Simulation summary

formula & case & theory & result \\
\hline
aqueous species Cr(HO$_2$)(OH)(H$_2$O)$_4$⁺ & octahedral, quartet, ligand bound by 1 O, protonated at O; ligand, in any protonation state: peroxide & ωB97M-V/SMD//B3LYP-D4 with no outer waters & WBI(Cr–O_ligand) 0.63; bond order between chromium and coordinated OH⁻ from Wiberg analysis 0.60; lowest Wiberg index between chromium and an aqua ligand 0.25; highest WBI among the Cr–H2O bonds 0.31 \\
aqueous species Cr(HO$_2$)(H$_2$O)$_5$²⁺ & octahedral, quartet, ligand bound by 1 O, protonated at O; ligand, in any protonation state: peroxide & ωB97M-V/SMD//B3LYP-D4 with no outer waters & WBI(Cr–O_ligand) 0.66; lowest Wiberg index between chromium and an aqua ligand 0.27; highest WBI among the Cr–H2O bonds 0.35 \\